Q: What does GGA-PBEsol give for Al₂S₂Se quintuple layer of α-In₂Se₃ type (S-Al-Se-Al-S from the top) (relaxed from a polar start, tetrahedral metal below and octahedral metal above) (remark: not checked against measurements; another form is lower than the polar one)?
A: The lattice constant is 3.601 Å, the thickness between its outer atomic planes is 6.03 Å, the height of the middle anion above the metals' mean is 0.347 Å, the out-of-plane 2D polarization (positive upward) is -17.52 pC/m and the electrostatic potential step (vacuum above minus below) is -1.979 V.

Task: estimate the rev-vdW-DF2//r²SCAN+rVV10 result for the reaction ZrH2* + 2 F* → Zr vacancy + ZrH2F2(g) at a top Zr atom (originally bonded to 6 F; already out on the surface, 6.4 Å from its lattice site) on F-covered monoclinic ZrO₂(1̄11), 18.0 F atoms/nm² (surface: rebuilt, cell area: 1.33 nm²) (remark: not checked against measurements; includes a rearrangement of the surface; the surface has many rebuilt forms, and lower ones may exist; the surface is metastable, as it has a lower form).
Answer: desorption energy of the etch product 2.53 eV

Q: What does r²SCAN+rVV10 give for La- and F-doped o-Hf₀.₅Zr₀.₅O₂ (Pca2₁), La on 12.5% of cation sites and F on 6.25% of anion sites (fully relaxed (zero stress), one Hf₁₄Zr₁₄La₄O₆₀F₄ SQS realization, single ferroelectric domain, Voigt axes 1 ∥ long lattice vector and 3 ∥ P counted from fluorite) (remark: not checked against measurements)?
A: The elastic constant C44 is 81 GPa, the elastic constant C55 is 75 GPa and the elastic constant C66 is 99 GPa.

Q: What does rev-vdW-DF2//r²SCAN+rVV10 give for ZnEt2 adsorbed on bare β-Si3N4(10-10) (non-dissociative adsorption, θ = 0.76 nm⁻²) (remark: not checked against measurements; at best metastable, as a reacted form is lower in r2SCAN+rVV10)?
A: The adsorption energy (negative if bound) is -1.43 eV.